Computed values

hexagonal diamond Si (11-20) surface [P63/mmc], 11.5 Å film, hydrogen-capped
functional: DFT (PBEsol)
distance between the slab's top and bottom atomic planes, not counting H: 9.527 angstrom
minimum interatomic distance excluding H atoms: 2.342 angstrom

tetragonal Ge1 Si1 (100) surface [I-4m2], 7.8 Å film, hydrogen-capped
functional: DFT (PBEsol)
distance between the slab's top and bottom atomic planes, not counting H: 5.898 angstrom
minimum interatomic distance excluding H atoms: 2.349 angstrom

3C-SiC [F-43m], (110) surface, 10.8 Å film, hydrogen-capped
functional: DFT (PBE)
distance between the slab's top and bottom atomic planes, not counting H: 9.259 angstrom
minimum interatomic distance excluding H atoms: 1.875 angstrom

diamond-cubic Ge (001) surface, 5.7 Å film, hydrogen-capped
functional: DFT (PBEsol)
distance between the slab's top and bottom atomic planes, not counting H: 4.171 angstrom
minimum interatomic distance excluding H atoms: 2.439 angstrom